Calculated properties

We ran r²SCAN on LaAg4Al8 (I4/mmm) (remark: metallic, and in good metals electrons carry most of the heat) and found that its B/G is 1.92, its longitudinal speed of sound is 5.32 km/s, its S-wave velocity V_S is 2.95 km/s, its average sound velocity is 3.28 km/s, its characteristic Debye temperature Θ is 374 K and its κ_ph,min is 0.91 W/mK.
When monoclinic NbV3Mo (C2/m) is calculated with r²SCAN (remark: metallic, and in good metals electrons carry most of the heat), the B/G is 4.36, the longitudinal speed of sound is 5.33 km/s, the S-wave velocity V_S is 2.23 km/s, the average sound velocity is 2.52 km/s, the characteristic Debye temperature Θ is 306 K and the κ_ph,min is 0.91 W/mK.
We ran r²SCAN on rhombohedral La3Pt8In (R3m) (remark: metallic, and in good metals electrons carry most of the heat) and found that its B/G is 2.93, its longitudinal speed of sound is 3.75 km/s, its S-wave velocity V_S is 1.82 km/s, its average sound velocity is 2.04 km/s, its characteristic Debye temperature Θ is 226 K and its κ_ph,min is 0.57 W/mK.
Experimentally, Lu2O3 (Ia-3) has a longitudinal speed of sound of 5.073 km/s (Mn2O3 type, polycrystal, 293 K, 96% dense, resonance), a transverse speed of sound of 2.772 km/s (Mn2O3 type, polycrystal, 293 K, 96% dense, resonance) and a Debye temperature of 376.1 K (Mn2O3 type, polycrystal, 293 K, from elastic constants, 96% dense). When Lu2O3 (Ia-3) is calculated with r²SCAN, the B/G is 2.18, the longitudinal speed of sound is 5.26 km/s, the S-wave velocity V_S is 2.80 km/s, the average sound velocity is 3.13 km/s, the characteristic Debye temperature Θ is 388 K and the κ_ph,min is 1.0 W/mK.